| Formula | Symmetry | Functional | Calculated energy band gap [eV] |
|---|---|---|---|
| Pt2S3Te | P3m1 | rev-vdW-DF2 | 0.00 |